{"formula": "Al2AgCo", "sg": "No. 67", "xc": "DFT (PBEsol)", "average volume per atom [A^3/atom]": 13.6}
{"formula": "K2Ti2O5", "sg": "C2/m", "xc": "SevenNet-0+D3(BJ) (machine-learned potential)", "average volume per atom [A^3/atom]": 15.7}
{"formula": "BaSrLaTaO6", "sg": "Cm", "xc": "MACE-MPA-0+D3(BJ) (machine-learned potential)", "average volume per atom [A^3/atom]": 15.8}
{"formula": "LiBa2Sr2B3N6", "sg": "Fmmm", "xc": "DFT (PBEsol)", "average volume per atom [A^3/atom]": 15.5}
{"formula": "Ag2BeI4", "sg": "No. 121", "xc": "SevenNet-0 (machine-learned potential)", "average volume per atom [A^3/atom]": 37.5}
{"formula": "Au2CsP", "sg": "No. 63", "xc": "r2SCAN meta-GGA", "average volume per atom [A^3/atom]": 31.6}
{"formula": "MnBa2Si3", "sg": "No. 69", "xc": "r2SCAN meta-GGA", "average volume per atom [A^3/atom]": 26.6}
{"formula": "AlTaSe2S2", "sg": "P-1", "xc": "r2SCAN+D3(BJ)", "average volume per atom [A^3/atom]": 21.8}